## ordered W0.6Mo0.4S1.2Se0.8 (Cm), sheet, 2 layers
r²SCAN+D3(BJ) results
mean electron effective mass: 0.40 electron masses